First-principles data

Compound, Space group, Method, gap in the paramagnetic DMFT spectral function [eV], DMFT mass renormalization, DMFT electronic specific heat coefficient per formula unit [mJ/(mol K²)], Highest DMFT-calculated instantaneous local moment along the quantization axis [μB], Largest long-lived local moment along one axis in paramagnetic DMFT [μB]
Hf4TiC5, No. 87, "PBEsol+DMFT at 600 K with a fixed double counting, paramagnetic", 0.0, 1.00, 3.2, 1.48, 0.00